Simulation summary

melt-quenched amorphous InGaZnO4 (quench rate 3 K/ps), O atom (bonded to 1 Ga and 2 Zn; to 1 Ga and 3 Zn without the defect; 2.98 Å from the defect) at interstitial H (charge -1; as H on metal; nearest metals Ga at 1.6 Å, In at 2.1 Å, Zn at 2.6 Å, Zn at 3.2 Å and Zn at 3.3 Å) | r2SCAN (remark: such values missed their lab check; a learned potential made the glass; usually not the lowest form at this charge; includes a lasting rearrangement of the glass) | ¹⁷O C_Q 3.15 MHz | ηQ 0.81